Computed values

Ba2GeSe in Cmcm; r2SCAN+rVV10; colour CIELAB (L*): 62; colour CIELAB (a*): -1; colour CIELAB (b*): -1; colour CIELAB (C*): 2
CaRh2Al2 in P4/mbm; r²SCAN; colour CIELAB (L*): 75; colour CIELAB (a*): 2; colour CIELAB (b*): 7; colour CIELAB (C*): 7
Sc4Se5S in C2/m; r²SCAN; colour CIELAB (L*): 68; colour CIELAB (a*): -2; colour CIELAB (b*): -3; colour CIELAB (C*): 4
CaYGa in P63/mmc; r²SCAN; colour CIELAB (L*): 79; colour CIELAB (a*): 0.00; colour CIELAB (b*): 12; colour CIELAB (C*): 12
Ba2Cu3AgSb4 in P-4m2; r2SCAN+rVV10; colour CIELAB (L*): 68; colour CIELAB (a*): 0.00; colour CIELAB (b*): -9; colour CIELAB (C*): 9
ZrTaZn6 in P4/mmm; r²SCAN; colour CIELAB (L*): 70; colour CIELAB (a*): 4; colour CIELAB (b*): -2; colour CIELAB (C*): 4
Ca2Ni5C3 in P4/mbm; r²SCAN; colour CIELAB (L*): 75; colour CIELAB (a*): 2; colour CIELAB (b*): 6; colour CIELAB (C*): 6
CaCuGe in P-6m2; r²SCAN; colour CIELAB (L*): 73; colour CIELAB (a*): 9; colour CIELAB (b*): -7; colour CIELAB (C*): 12
TaFeRuGe in F-43m; r²SCAN; colour CIELAB (L*): 75; colour CIELAB (a*): 2; colour CIELAB (b*): -1; colour CIELAB (C*): 2
Zr5Ge3O in P6_3/mcm; r²SCAN; colour CIELAB (L*): 73; colour CIELAB (a*): 1; colour CIELAB (b*): -1; colour CIELAB (C*): 2
AgSe3 in I4/mmm; r²SCAN; colour CIELAB (L*): 90; colour CIELAB (a*): 3; colour CIELAB (b*): 0.00; colour CIELAB (C*): 3
La3Si5 in Cmcm; r²SCAN; colour CIELAB (L*): 74; colour CIELAB (a*): -1; colour CIELAB (b*): -1; colour CIELAB (C*): 1
Zr2AuB2 in Cmmm; r²SCAN; colour CIELAB (L*): 70; colour CIELAB (a*): 1; colour CIELAB (b*): -3; colour CIELAB (C*): 3
ordered Ga0.2Al0.8 in R-3m; r²SCAN; colour CIELAB (L*): 96; colour CIELAB (a*): 0.00; colour CIELAB (b*): -1; colour CIELAB (C*): 1
ZrGaAl in Pnma; r²SCAN; colour CIELAB (L*): 77; colour CIELAB (a*): 1; colour CIELAB (b*): 0.00; colour CIELAB (C*): 1
ordered Zr0.5Ti0.5Nb7 in Cmmm; r²SCAN; colour CIELAB (L*): 78; colour CIELAB (a*): 2; colour CIELAB (b*): 0.00; colour CIELAB (C*): 2